{"formula": "V2Sn3S10", "sg": "C2/m", "xc": "r²SCAN+D3(BJ)", "V/N [A^3/atom]": 20.9}
{"formula": "InGa₃Te₂Se₂", "sg": "P1", "xc": "r²SCAN+D3(BJ)", "V/N [A^3/atom]": 28.7}